Simulation summary

BaIrNiAs2 (space group I-4m2) | SevenNet-0 (machine-learned potential) (remark: without LO-TO splitting) | highest Γ-point phonon frequency: 211 cm^-1